PBEsol predicts that the band of the Si-F stretch of F bonded to Si (8 modes per cell) on Si(100)-(2×1), with one F on each dimer atom (1.2 nm² cell) has a mean harmonic wavenumber weighted by IR intensity of 869 1/cm.
r2SCAN+rVV10 gives the band of the antisymmetric Si-O stretch of O bonded to two Si (one mode per cell) at the reacting site before the step O-H* + O-SiCl3* → (O)2SiCl2* + HCl (earlier: SiCl4 binds at O-H and loses Cl as HCl) on amorphous SiO2 with 4.1 OH per nm² (1.5 nm² cell) (remark: such values missed their lab check in r2SCAN+rVV10; one small patch, and a learned potential made the glass) a harmonic wavenumber of 1111 1/cm and a harmonic frequency of the deuterated isotopologue (D replacing H) of 1102 1/cm.